Calculated properties

- pristine CoSi2(111) terminated by a complete Si–Co–Si triple layer, S atom (bonded to 2 H, and to Co of the surface) of intact adsorbed H2S, coverage = 0.91/nm2: RPBE ΔSCF on r²SCAN+rVV10 geometries (remark: its lab check passed, but had no case like this; at best metastable, as a reacted form is lower) core-level S 2p3/2 binding energy (from the Fermi level, calibrated to one measured line) 163.86 eV
- β-Si3N4 (0001) facet functionalized with NH2 at 6.0/nm² and NH at 6.0/nm², S atom (bonded to N of the surface; accepting 2 H bonds from N) of adsorbed atomic S, coverage = 0.67/nm2: PBEsol ΔSCF on r²SCAN+rVV10 geometries (remark: its lab check passed, but had no case like this; at best metastable, as a reacted form is lower) core-level S 2p3/2 binding energy (from the vacuum level of the adsorbate-free surface, calibrated to one measured line) 165.23 eV
- hydroxylated monoclinic HfO2(-111), with 2.3 terminal OH and 2.3 bridging OH per nm², S atom (in ClOS; bonded to O and Cl, and to O of the surface) of reacted SOCl2 (split into ClOS (on Hf and O) and Cl (on Hf)), coverage 0.76 per nm²: r²SCAN ΔSCF on r²SCAN+rVV10 geometries (remark: its lab check passed, but had no case like this; other products may be lower; less sure, as electrons probably drifted into a level that the hole pulls down) core-level S 2p3/2 binding energy (from the vacuum level of the adsorbate-free surface, calibrated to one measured line) 172.58 eV
- clean Mo(110) surface, S atom (bonded to 4 Mo of the surface) of reacted COS (split into CO (on Mo) and S (on Mo)), coverage = 0.89/nm2: PBEsol ΔSCF on r²SCAN+rVV10 geometries (remark: its lab check passed, but had no case like this; other products may be lower) core-level S 2p3/2 binding energy (from the Fermi level, calibrated to one measured line) 161.80 eV